First-principles data

| crystal | space group | system | experiment | functional | remark | effective mass of electrons [m_e] |
|---|---|---|---|---|---|---|
| monoclinic SnGe3O8 | C2/m, monoclinic | - | - | rev-vdW-DF2 | - | 0.18 |
| ScAlGa2N4 | Pm | - | - | r²SCAN+D3(BJ) | - | 0.28 |
| double perovskite Cs2NaInCl6 | - | ε_biax = +1.6% in the (001) plane | - | GGA-PBEsol | - | 0.43 |
| cubic Ba2BiTaS6 | Fm-3m, cubic | - | - | r²SCAN | - | 0.65 |
| MoSeTe | P63mc | - | - | r²SCAN | - | 0.50 |
| cubic WMoO6 | Fm-3m, cubic | - | - | GGA-PBE | doubtful: the gap is so narrow that the bands may be inverted | 0.22 |
| trigonal InAlN2 | P3m1, trigonal | under uniaxial strain of +0.75% in the [1-100] direction | - | PBE+D3(BJ) | - | 0.15 |
| trigonal C5Si | P3m1, trigonal | ε_biax = +1.5% in the (0001) plane | - | PBE+D3(BJ) | - | 0.43 |
| moganite (SiO2) | - | - | SiO2 (amorphous): electron mass = 0.5 m_e (film, tunnelling effective mass, thermally grown thin oxide, Fowler-Nordheim tunnelling) | GGA-PBEsol | - | 0.50 |
| cubic GeTiO3 | Pm-3m, cubic | - | - | GGA-PBEsol | doubtful | 0.27 |
| rhombohedral GdGa2AlO6 | R3, rhombohedral | - | - | GGA-PBEsol | - | 0.32 |
| monoclinic LiBi2NbO6 | Pm, monoclinic | ε_biax = +1% in the (010) plane | - | GGA-PBE | doubtful | 0.95 |